DFT results

* anorpiment (arsenic trisulfide), magnesium replacing arsenic, 2i site at (0.06, 0.14, 0.33): HSE06 (1−/1+) CTL above the VBM 1.07 eV, (1−/1+) CTL below the CBM 1.57 eV
* tetragonal lanthanum oxyfluoride, hafnium replacing lanthanum: r2SCAN with HSE06 band edges (0/1+) CTL above the VBM 4.74 eV, (0/1+) CTL below the CBM 1.62 eV, (1−/0) CTL above the VBM 4.87 eV, (1−/0) CTL below the CBM 1.50 eV
* K-phase YSiO2N (C2/c, no. 15), carbon replacing oxygen, Wyckoff position 8f (0.16, 0.48, 0.7): HSE06 (remark: By its imaginary polar vibration the perfect crystal would distort at 0 K, and these numbers are for the undistorted form) (2+/4+) CTL above the VBM 1.65 eV, (2+/4+) CTL below the CBM 4.12 eV, (1+/2+) CTL above the VBM 2.24 eV, (1+/2+) CTL below the CBM 3.53 eV
* chalcopyrite SnMgAs2, aluminum replacing magnesium: HSE06 (0/1+) CTL above the VBM 1.29 eV, (0/1+) CTL below the CBM 0.01 eV
* Y4C7 (P21/c, no. 14), nitrogen replacing carbon, 4e Wyckoff site, (x, y, z) = (0.21, 0.12, 0.95): HSE06 (0/1+) CTL above the VBM 1.17 eV, (0/1+) CTL below the CBM 0.01 eV
* lithium hexahydridoplatinate(IV) (Li2PtH6) (Fm-3m, no. 225), native platinum interstitial: r2SCAN with HSE06 band edges (remark: further charges may be stable) (0/1+) CTL above the VBM 2.51 eV, (0/1+) CTL below the CBM 1.39 eV, (1−/0) CTL above the VBM 3.66 eV, (1−/0) CTL below the CBM 0.24 eV, (2−/1−) CTL above the VBM 3.68 eV, (2−/1−) CTL below the CBM 0.22 eV
* BiInO3 (Pna21), Cl on O's site, site 4a at 0.17 0.16 0.23: r2SCAN with HSE06 band edges (0/1+) CTL above the VBM 3.23 eV, (0/1+) CTL below the CBM 0.94 eV
* MoY6O12 (R-3, no. 148), magnesium replacing yttrium: HSE06 (1−/1+) CTL above the VBM 1.33 eV, (1−/1+) CTL below the CBM 2.53 eV